First-principles data

According to r2SCAN, In2GaNAs2 in P3m1 has a density of states within about 0.2 eV of the Fermi level of 0.156 states/eV per atom.
According to PET-OMat-S (machine-learned potential), CoCuAl2 in P4/mmm has a formation energy of -0.41 eV/atom.
According to MS2, Ta3CN2 in Ima2 (remark: doubtful: it includes the strain energy of another functional's geometry) has an energy relative to the Amm2 order of -5.937 meV/atom.
At the PBE level, Pb2ZrTiO6 in Amm2 (-2.25% biaxial strain in the (001) plane) shows a volume of 14.9 Å³/atom.